Computed values

Within DFT (PBEsol), the band of the antisymmetric N-C stretch of CH2 bonded to C and N (mixed with the rock of CH3 bonded to C; rock of CH2 bonded to C and N; one mode per cell) at the reacting site after the step O-SiMe3* + SiH2(NEt2)2 → O-SiH2(NEt2)* + SiMe3(NEt2) (earlier: SiMe3(NMe2) binds at O-H and loses NMe2 as HNMe2) on α-cristobalite SiO2(101) with 4.9 single silanols per nm² (1.6 nm² cell) (remark: the product may have lower forms) is found to have a ⟨d⟩ of the stretching bonds of 1.479 Å.